r2SCAN+D3(BJ) predicts that Sn2HfS6 in #148 (remark: without LO-TO splitting) has a top zone-centre optical mode of 331 1/cm. PBEsol gives CuNaK2F6 elpasolite a maximum spin magnetic moment on a single atom of 1.131 μ_B. PBEsol predicts that SnGa2PdCa in #107 has a lowest ω_opt(Γ) (< 0 if imaginary) of 74.15 1/cm. rev-vdW-DF2 gives RuNbGe in #187 a lowest ω_opt(Γ) (< 0 if imaginary) of 108.5 1/cm. PBEsol predicts that AgCdI3 in C2/m has a Hill shear modulus of 5.66 GPa, a Young's modulus (Voigt–Reuss–Hill average) of 15.06 GPa, a max. Γ phonon freq. (computed cell) of 152.1 1/cm, a polycrystalline Poisson's ratio ν (Hill average) of 0.331, a polycrystalline longitudinal sound velocity of 1.968 km/s and a vt (polycrystal) of 0.989 km/s. MACE-MPA-0 (machine-learned potential) gives SnCa2GeSe4 in #10 a heat of formation of -1.1 eV per atom. HSE06 gives Ba4MgAl in P4/mmm a bulk elastic modulus of 13 GPa. OFR2 predicts that Al2GaInN4 in #111 has a mean atomic volume of 12 Å³ per atom. HSE06 predicts that In2LuRbI6 in #146 has a C33 of 10.56 GPa, a C44 of 4.17 GPa, a polycrystalline Poisson's ratio ν (Hill average) of 0.389, a polycrystalline longitudinal sound velocity of 1.741 km/s, a vt (polycrystal) of 0.742 km/s and a Debye temperature (elastic) of 68.28 K. SG4 gives HgAg2GeTe4 in #82 a mean atomic volume of 31 Å³ per atom. vdW-DF-C09 gives NbHfTiC3 in #44 a DOS near EF (about ±0.2 eV) of 0.280 states/eV per atom. PBEsol gives B2NP in P-4m2 a bulk elastic modulus of 232 GPa. HSE06 gives OsMn2Si in #216 (remark: not the ground state) a theoretical electronic band gap of 0.0 eV. r2SCAN gives SrSn2Se3 in Immm (remark: doubtful) a direction-averaged optical dielectric constant of 15.02 and a mean long-wavelength refractive index of 3.875. RPA@r2SCAN predicts that LiNbO3-type zinc metagermanate has a heat of formation of -1.8 eV per atom. r2SCAN+SOC gives LaAg2Al2 in I4/mmm (+1.5% biaxial strain in the (110) plane) a theoretical electronic band gap of 0.0 eV. SevenNet-l3i5 (machine-learned potential) gives Rh2Ta in #63 ((010)-plane biaxial strain: -2.4%) a mean atomic volume of 15 Å³ per atom. LDA gives copper metaborate (CuB2O4) in #15 (remark: not the ground state) a maximum spin magnetic moment on a single atom of 0.000 μ_B. PET-OMAD-S (machine-learned potential) gives Sc3YP4 in #221 a Hill shear modulus of 55.74 GPa, a Young's modulus (Voigt–Reuss–Hill average) of 141.1 GPa, a max. Γ phonon freq. (computed cell) of 354.7 1/cm, a ΔH_mix relative to ScP (Fm-3m) and YP (Fm-3m) of 41.33 meV/atom, a polycrystalline Poisson's ratio ν (Hill average) of 0.266 and a polycrystalline longitudinal sound velocity of 6.821 km/s. QSGW gives SrLiP in #187 a theoretical minimum direct energy gap of 2.259 eV. PBEsol gives manganese metasilicate (MnSiO3) in #148 (remark: without LO-TO splitting) a top zone-centre optical mode of 761 1/cm. PBEsol gives YScSi2 in Amm2 (on the lattice of YScGe2) a DOS near EF (about ±0.2 eV) of 0.586 states/eV per atom and a Fermi-surface average of vF of 3.931 10⁵ m/s. r2SCAN+D3(BJ) gives ZnLaPO in #166 a mean atomic volume of 18 Å³ per atom. AM05 predicts that Cu2Zr2Si2AsP in #99 has a mean atomic volume of 15 Å³ per atom.